{"formula": "(110) cubic KBH₄ surface", "sg": "F-43m", "case": "7.1 Å film", "xc": "DFT-LDA", "surface energy γ [J/m2]": 0.36}